{"formula": "HfZr3Pd2", "sg": "P4mm", "case": "at 2 GPa", "xc": "hybrid DFT (HSE06)", "volume [Å³ per atom]": 20}